Simulation summary

When the •Ge≡Ge3 defect near the Al2O3/Ge(001) interface (0.7 Å into the Ge from interface 1, the upper (001) face of Ge against Al2O3, total charge 0, reaction: Ge-H → bare Ge + H on a nearby anion) is calculated with r²SCAN + harmonic transition-state theory (remark: one path at one site in one model; only H's modes are counted, with one too many at the saddle; no tunnelling; not checked against measurements), the KIE (kH/kD) of the reverse reaction at 125 °C is 3.5 and the KIE (kH/kD) of the reverse reaction at 400 °C is 1.9. We ran r²SCAN + harmonic transition-state theory on the •Ge≡Ge3 defect near the GeO2/Ge(001) interface (1.5 Å into the Ge from interface 2, total charge -1, reaction: Ge-H → H in one of that atom's back bonds) (remark: one path at one site in one model; only H's modes are counted; no tunnelling; not checked against measurements) and found that its KIE (kH/kD) of the reverse reaction at 125 °C is 1.2 and its KIE (kH/kD) of the reverse reaction at 400 °C is 1.3. When a Si dangling bond (backed by three N) near the interface of SiO2 on Si3N4 (2.0 Å into the amorphous Si3N4 from interface 1, total charge +1, reaction: Si-H → bare Si + H on a nearby anion) is calculated with r²SCAN + harmonic transition-state theory (remark: one path at one site in one model; only H's modes are counted; no tunnelling; not checked against measurements), the KIE (kH/kD) of the reverse reaction at 125 °C is 4.2 and the KIE (kH/kD) of the reverse reaction at 400 °C is 2.4. When a Si dangling bond back-bonded to three O atoms near the Si(001)/SiO2 interface, model 3 (3.6 Å into the amorphous SiO2 from interface 2, total charge 0, reaction: Si-H + NH3 → Si-NH2 + H2) is calculated with r²SCAN + harmonic transition-state theory (remark: one path at one site in one model; the products have a lower arrangement; only H's modes are counted; no tunnelling; not checked against measurements), the KIE (kH/kD) of the reverse reaction at 125 °C is 1.8 and the KIE (kH/kD) of the reverse reaction at 400 °C is 1.9.